DFT results

We ran transition-state theory on HSE06-D3(BJ)//r2SCAN+rVV10 with a ωB97M-V cluster correction on the reaction Sn-O-H* + Ti(OMe)4 → Sn-O-Ti(OMe)3* + MeOH (next cycle's ligand exchange; following O-H* + SnCl4 → O-SnCl3* + HCl and then O-SnCl3* + H2O → O-SnCl2(OH)* + HCl and then O-SnCl2(OH)* + H2O → O-SnCl(OH)2* + HCl and then O-SnCl(OH)2* + H2O → O-Sn(OH)3* + HCl; the grafted Sn is bonded to one O and one OH of the surface) on α-cristobalite SiO2(101) with 4.9 single silanols per nm² (1.63 nm² cell) (remark: r2SCAN+rVV10 missed its lab check on barriers; a lower path may exist; other bonds change too; the products lie above the transition state; the starting surface has a lower form) and found that its base-10 log of the elementary-step rate constant, in s⁻¹, from the adsorbed initial state at 100 °C is 2.0, its base-10 log of the elementary-step rate constant, in s⁻¹, from the adsorbed initial state at 200 °C is 4.2, its base-10 log of the elementary-step rate constant, in s⁻¹, from the adsorbed initial state at 300 °C is 5.6 and its base-10 log of the elementary-step rate constant, in s⁻¹, from the adsorbed initial state at 400 °C is 6.6.
We ran transition-state theory on RPBE//r2SCAN+rVV10 on the etch step (*Ge)GeF3 + *Ge-F → *Ge + *Ge + GeF4(g) (GeF4 leaving, with a neighbour's F; once the site has reacted with 2 F2) on Ge(110), with one F on each top Ge atom (1.36 nm² cell) (remark: r2SCAN+rVV10 missed its lab check on barriers) and found that its barrier-crossing rate constant at 25 °C, expressed as log10(k/s⁻¹) is 3.1, its barrier-crossing rate constant at 250 °C, expressed as log10(k/s⁻¹) is 7.2 and its barrier-crossing rate constant at 600 °C, expressed as log10(k/s⁻¹) is 9.5.
We ran transition-state theory on HSE06-D3(BJ)//r2SCAN+rVV10 on the reaction B-N-H* + SiH2Cl2 → B-N-SiH2Cl* + HCl (next cycle's ligand exchange; following N-H* + BCl3 → N-BCl2* + HCl and then N-BCl2* + NH3 → N-BCl(NH2)* + HCl and then N-BCl(NH2)* + NH3 → N-B(NH2)2* + HCl; the grafted B is bonded to one NH of the surface) on NH2/NH-terminated β-Si3N4(0001) (6.0 and 6.0 nm⁻², respectively) (1.50 nm² cell) (remark: r2SCAN+rVV10 missed its lab check on barriers; the products lie above the transition state) and found that its base-10 log of the elementary-step rate constant, in s⁻¹, from the adsorbed initial state at 300 °C is 8.3 and its base-10 log of the elementary-step rate constant, in s⁻¹, from the adsorbed initial state at 400 °C is 8.9.
When the reaction Ge2H6(g) → GeH3* + GeH3* (dissociative adsorption; the two halves go to facing atoms of two dimer rows) at whichever two nearby dimer atoms give the lowest path (bare Si and bare Si) on biaxially strained (+1.5%) clean Si(001)-(2×1) (2.44 nm² cell) is calculated with transition-state theory on HSE06-D3(BJ)//r2SCAN+rVV10 (remark: r2SCAN+rVV10 missed its lab check on barriers; a barrierless path may exist; a spin crossing wasn't calculated; the path was followed in a higher electronic state), the log10[k(400 °C)/s⁻¹], starting from the adsorbed state is 8.0 and the log10[k(600 °C)/s⁻¹], starting from the adsorbed state is 9.2.